First-principles data

At the DFT-PBEsol level, ZrMnZn₄ in F4̄3m, No. 216 shows an average DOS within approximately ±0.4 eV of the Fermi level of 0.424 states/eV per atom, a spin polarization near the Fermi level of -71.02 %, a maximum local spin moment of 2.082 μ_B, a magnetocrystalline anisotropy K per atom (K > 0 for an easy axis) of 0.000 meV atom⁻¹, a MCA energy density (+ easy axis, − easy plane) of 0.000 MJ/m³ and an element-resolved orbital moment for the most magnetic element of 0.013 μ_B.
At the DFT-PBEsol level, the point defect Ta_{Nb} in Cs₂NbBr₂I₄ in I4/mmm, No. 139 (1-in-4 replacement) shows an average DOS within approximately ±0.4 eV of the Fermi level of 0.736 states/eV per atom.
At the MS2 level, CaPdRhGeP in C2, No. 5 shows an average DOS within approximately ±0.4 eV of the Fermi level of 0.565 states/eV per atom.
At the DFT-HSE06 level, the point defect V_{Ru}[0] in LaRu₂In₂B in P4/mmm, No. 123 (24-atom simulation cell) shows an average DOS within approximately ±0.4 eV of the Fermi level of 0.341 states/eV per atom.
At the DFT-PBEsol level, the point defect Sn_{In} in Y₃InO in Pm3̄m, No. 221 (1-in-8 replacement) shows an average DOS within approximately ±0.4 eV of the Fermi level of 0.636 states/eV per atom.
According to DFT (LDA), Hf₃Cu₄Si₂ in P6̄2m, No. 189 has an average DOS within approximately ±0.4 eV of the Fermi level of 0.344 states/eV per atom.
According to AM05, AgCu₂Al₅ in Cm, No. 8 has an average DOS within approximately ±0.4 eV of the Fermi level of 0.290 states/eV per atom.
According to optB86b-vdW, ordered CuTa₀.₅Nb₁.₅Sb₃ in Fmm2, No. 42 has an average DOS within approximately ±0.4 eV of the Fermi level of 0.581 states/eV per atom.